Calculated properties

Q: What does r2SCAN with HSE06 band edges give for Ruddlesden–Popper Sr3Ti2O7 (I4/mmm)?
A: The Fermi-level limit for hole doping measured upward from the top of the valence band is 1.29 eV and the n-type Fermi-level limit below the conduction band edge is -1.34 eV.

Task: estimate the r2SCAN with HSE06 band edges result for a Ni dopant on a Cu site (NiCu) in BaCuSeF (P4/nmm).
Answer: transition level ε(+1/0) measured from the VBM 0.78 eV, transition level ε(+1/0) measured down from the CBM 1.77 eV, transition level ε(0/-1) measured from the VBM 1.51 eV and transition level ε(0/-1) measured down from the CBM 1.04 eV

Q: What does HSE06 hybrid DFT give for a (110) slab of marcasite-type ruthenium diphosphide (Pnnm) (terminated by P over P and 2 Ru, from the bulk band edges)?
A: The ionization energy is 6.09 eV.

Q: What does r2SCAN meta-GGA give for a (021) slab of Mg$_2$PdF$_8$ (C2/m) (terminated by F over MgF$_2$, from the bulk band edges)?
A: The ionization energy is 9.95 eV.

Task: estimate the r2SCAN with HSE06 band edges result for a Ca vacancy defect (VCa) in walstromite (BaCa$_2$Si$_3$O$_9$) (Wyckoff position 2i (0.27, 0.22, 0.49), at the chemical potential limit that most favours the defect) (remark: further charges may be stable).
Answer: E$_{form}$ at the VBM (q = +2) 5.77 eV, E$_{form}$ at the VBM (q = 0) 5.26 eV, E$_{form}$ at the VBM (q = -1) 5.30 eV and E$_{form}$ at the VBM (q = -2) 7.44 eV

Q: What does r2SCAN meta-GGA give for a (100) slab of ordered ScIn$_{0.25}$Al$_{0.75}$ (Pmma) (terminated by Sc$_2$InAl over Sc$_2$Al$_2$)?
A: The E$_{vac}$ − E$_F$ is 3.87 eV.

Q: What does r2SCAN+rVV10 give for CeS2Br2 (C2/m)?
A: The E$_{vac}$ − E$_{CBM}$ (monolayer) is 5.68 eV, the out-of-plane distance between a layer's outermost nuclei is 4.04 Å, the repeat distance per layer in the bulk is 6.51 Å and the min. interlayer contact length is 3.79 Å.

Q: What does r2SCAN meta-GGA give for a (010) slab of Ba$_{13}$Bi$_{11}$O$_{36}$ (P$\bar{1}$) (terminated by 4 O over 2 O)?
A: The E$_{vac}$ − E$_F$ is 5.15 eV.

Task: estimate the r2SCAN meta-GGA result for a (001) slab of Ruddlesden-Popper SrLa$_2$Al$_2$O$_7$ (terminated by O over La).
Answer: E$_{surf}$ 0.98 J/m^2

Task: estimate the r2SCAN meta-GGA result for a (010) slab of LuAP perovskite (terminated by half a plane of LuO over O).
Answer: occupied surface-state level above the bulk VBM 1.08 eV, energy of the lowest unoccupied surface state below the CBM 2.02 eV and half the trace of the surface stress tensor (tensile positive) -0.4 N/m

Task: estimate the r2SCAN meta-GGA result for a (110) slab of pyrite-type silicon diarsenide (Pa$\bar{3}$) (terminated by As over Si$_2$As$_2$).
Answer: E$_{surf}$ 0.68 J/m^2

Task: estimate the r2SCAN meta-GGA result for the (010) surface of Ag2Cr2GeS6 (C2/m) (ending in half a plane of GeS2 over AgCr, from the bulk band edges).
Answer: conduction band minimum below the vacuum level 4.90 eV

Task: estimate the HSE06 hybrid DFT result for monoclinic CaHgI4 (P2/m).
Answer: calculated 1L band gap 2.23 eV

Task: estimate the r2SCAN+rVV10 with HSE06 band edges result for an O dopant on a P site (OP) in ordered CdGeAs$_{1.5}$P$_{0.5}$ (C2).
Answer: transition level ε(+1/-1) measured from the VBM 0.51 eV and transition level ε(+1/-1) measured down from the CBM 0.31 eV

Q: What does r2SCAN meta-GGA give for the (101) surface of SrRhIrGa2 (I-4m2) (ending in Ga over Rh)?
A: The E$_{vac}$ − E$_F$ is 4.39 eV.

Q: What does r2SCAN with HSE06 band edges give for antisite Ga on the P sublattice (GaP) in wurtzite gallium phosphide (at the chemical potential limit most favorable to the defect)?
A: The energy of defect formation with the Fermi level at the gap centre is 1.54 eV.

Task: estimate the r2SCAN with HSE06 band edges result for antisite Ga on the Al sublattice (GaAl) in ordered Ga$_{0.5}$Al$_{1.5}$O$_3$ (R$\bar{3}$) (Wyckoff position 6c at (0, 0, 0.43), growth conditions giving the defect its lowest formation energy).
Answer: energy of defect formation with the Fermi level at the gap centre 0.14 eV

Q: What does r2SCAN with HSE06 band edges give for Al vacancy in α-AlF3 (R-3c)?
A: The zero-phonon energy for electron capture at a centre of charge -2 is 3.99 eV, the Franck-Condon shift d$_{FC}$ for capture of an electron by a center of charge -2 is 2.17 eV, the mean phonon energy of the q → q − 1 electron-capture transition with q = -2 is 65 meV, the lower-bound estimate of the Huang–Rhys parameter S for electron trapping in charge state -2 is 33.4, the classical energy barrier to non-radiative electron capture by the defect in charge state -2 is 0.38 eV and the PL peak position for radiative electron capture by the -2 charge state is 1.82 eV.

Task: estimate the r2SCAN meta-GGA result for a self-trapped electron in ScAl$_3$C$_3$ (P6$_3$/mmc) (remark: no self-trapped carrier was found).
Answer: trapping energy E$_{trap}$ 0.00 eV

Task: estimate the r2SCAN meta-GGA result for a (100) slab of RhPtIn$_4$ (P4/mmm) (terminated by half a plane of RhIn$_2$ over PtIn$_2$).
Answer: E$_{surf}$ 1.04 J/m^2

Task: estimate the r2SCAN with HSE06 band edges result for a N dopant on an O site (NO) in ScIn(BO$_3$)$_2$ (R$\bar{3}$) (remark: further charges may be stable).
Answer: number of unpaired spins in charge state 0 1 and number of unpaired spins in charge state -1 0.00

Task: estimate the r2SCAN meta-GGA result for Ni interstitial migration in hexagonal lanthanum oxide (q=0) (remark: this method missed its lab check).
Answer: barrier height for (0 0 1) in-plane migration 0.67 eV

Q: What does HSE06 hybrid DFT give for Sn on Si's site next to interstitial Co in diamond cubic Si (Fd-3m)?
A: The complex binding energy (isolated defects minus complex) for (Sn$_\text{Si}$-Co$_\text{i}$)$^{+1}$ formed from Sn$_\text{Si}^{0}$ + Co$_\text{i}^{+1}$ is 0.01 eV.

Q: What does r2SCAN with HSE06 band edges give for antisite Sr on the Sc sublattice (SrSc) in CaFe2O4-type strontium scandate (Wyckoff position 4c at (0.07, 0.25, 0.39), growth conditions giving the defect its lowest formation energy) (remark: further charges may be stable)?
A: The E$_{form}$ at the VBM (q = +1) is 2.71 eV, the E$_{form}$ at the VBM (q = 0) is 1.99 eV and the E$_{form}$ at the VBM (q = -1) is 3.02 eV.